Computed values

diamond (carbon), B-vacancy complex (B_{C}–V_{C}), at the energy minimum of the migration path by r²SCAN (remark: the pair may not be bound; this method missed its lab check) -> minimum eigenvalue of the elastic dipole tensor P(q = -2), electron chemical potential at the VBM (positive for a defect that expands the host) -14.4 eV, middle principal elastic dipole moment at charge -2, Fermi level at VBM (sign convention: positive expands the crystal) 6.7 eV, largest principal elastic dipole component, q = -2, Fermi level referenced to and set at the VBM (positive sign for lattice dilation) 17.0 eV
4H-SiC [P63mc], interstitial Pt, in its lowest form at each charge by r²SCAN (remark: not checked against measurements) -> lowest eigenvalue of the elastic dipole tensor in charge state 0 (positive for lattice expansion) 20.5 eV, second-largest principal component of the elastic dipole tensor for charge state 0 (positive if the defect expands the lattice) 29.6 eV, largest principal value of the elastic dipole tensor in charge state 0 (positive for lattice expansion) 44.9 eV
wurtzite aluminum nitride [P63mc, No. 186], Si substitutional on N (Si_{N}), lowest formation energy configuration for each q by HSE (remark: not checked against measurements) -> minimum eigenvalue of the elastic dipole tensor P(q = -1), electron chemical potential at the VBM (positive for a defect that expands the host) 18.8 eV, middle principal elastic dipole moment at charge -1, Fermi level at VBM (sign convention: positive expands the crystal) 30.4 eV, largest principal elastic dipole component, q = -1, Fermi level referenced to and set at the VBM (positive sign for lattice dilation) 30.4 eV
CuAu-type GaInAs2, In monovacancy (V_{In}), ordered alloy, ground-state structure in each charge state by HSEsol (remark: not checked against measurements) -> minimum eigenvalue of the elastic dipole tensor P(q = -1), electron chemical potential at the VBM (positive for a defect that expands the host) -16.0 eV, middle principal elastic dipole moment at charge -1, Fermi level at VBM (sign convention: positive expands the crystal) -16.0 eV, largest principal elastic dipole component, q = -1, Fermi level referenced to and set at the VBM (positive sign for lattice dilation) -4.5 eV
hcp titanium, Cd on a lattice site (Cd_{Ti}) by RPBE (remark: the same calculation in PBEsol missed its lab check) -> minimum principal component of the elastic dipole tensor (positive = expansive) 1.3 eV, median of the three elastic dipole tensor eigenvalues (positive when the crystal tends to expand) 1.3 eV, highest principal component of the elastic dipole tensor, P_max (positive for expansion of the host) 3.7 eV
c-silicon, C on a lattice site adjacent to the Cr interstitial (C_{Si}–Cr_{i}), lowest formation energy configuration for each q by HSE -> lowest eigenvalue of the elastic dipole tensor in charge state 0 (positive for lattice expansion) -12.5 eV, second-largest principal component of the elastic dipole tensor for charge state 0 (positive if the defect expands the lattice) -10.2 eV, largest principal value of the elastic dipole tensor in charge state 0 (positive for lattice expansion) 8.7 eV
theta-alumina, F substitutional on O adjacent to the H interstitial (F_{O}–H_{i}), lowest formation energy configuration for each q by HSE (remark: the pair may not be bound; not checked against measurements) -> minimum eigenvalue of the elastic dipole tensor P(q = +2), electron chemical potential at the VBM (positive for a defect that expands the host) 0.3 eV, middle principal elastic dipole moment at charge +2, Fermi level at VBM (sign convention: positive expands the crystal) 8.5 eV, largest principal elastic dipole component, q = +2, Fermi level referenced to and set at the VBM (positive sign for lattice dilation) 9.1 eV
HfZrO4 (HZO) [Pc, No. 7], Mn substitutional on Hf (Mn_{Hf}), ordered alloy, ground-state structure in each charge state by HSE (remark: the supercell may bias an open shell's anisotropy; not checked against measurements) -> lowest eigenvalue of the elastic dipole tensor in charge state 0 (positive for lattice expansion) -11.0 eV, second-largest principal component of the elastic dipole tensor for charge state 0 (positive if the defect expands the lattice) -5.2 eV, largest principal value of the elastic dipole tensor in charge state 0 (positive for lattice expansion) 3.0 eV
β-silicon nitride, Bi substitutional on Si (Bi_{Si}), lowest formation energy configuration for each q by DD-r²SCAN (remark: the supercell may bias an open shell's anisotropy; not checked against measurements) -> minimum eigenvalue of the elastic dipole tensor P(q = -2), electron chemical potential at the VBM (positive for a defect that expands the host) 9.8 eV, middle principal elastic dipole moment at charge -2, Fermi level at VBM (sign convention: positive expands the crystal) 12.0 eV, largest principal elastic dipole component, q = -2, Fermi level referenced to and set at the VBM (positive sign for lattice dilation) 35.5 eV
wurtzite gallium nitride [P63mc, No. 186], Ru interstitial (Ru_{i}), lowest formation energy configuration for each q by HSE (remark: not checked against measurements) -> minimum eigenvalue of the elastic dipole tensor P(q = +2), electron chemical potential at the VBM (positive for a defect that expands the host) 7.9 eV, middle principal elastic dipole moment at charge +2, Fermi level at VBM (sign convention: positive expands the crystal) 20.7 eV, largest principal elastic dipole component, q = +2, Fermi level referenced to and set at the VBM (positive sign for lattice dilation) 20.7 eV
monoclinic hafnium oxide [P21/c, No. 14], Al substitutional on Hf adjacent to the H interstitial (Al_{Hf}–H_{i}), lowest formation energy configuration for each q by HSE (remark: not checked against measurements) -> minimum eigenvalue of the elastic dipole tensor P(q = -2), electron chemical potential at the VBM (positive for a defect that expands the host) -12.8 eV, middle principal elastic dipole moment at charge -2, Fermi level at VBM (sign convention: positive expands the crystal) -1.2 eV, largest principal elastic dipole component, q = -2, Fermi level referenced to and set at the VBM (positive sign for lattice dilation) 3.1 eV
cubic yttrium oxide [Ia-3, No. 206], Cl interstitial (Cl_{i}), at the energy minimum of the migration path by GGA-PBEsol (remark: a rival form or path lies close; not checked against measurements) -> minimum eigenvalue of the elastic dipole tensor P(q = -1), electron chemical potential at the VBM (positive for a defect that expands the host) 7.8 eV, middle principal elastic dipole moment at charge -1, Fermi level at VBM (sign convention: positive expands the crystal) 15.4 eV, largest principal elastic dipole component, q = -1, Fermi level referenced to and set at the VBM (positive sign for lattice dilation) 25.1 eV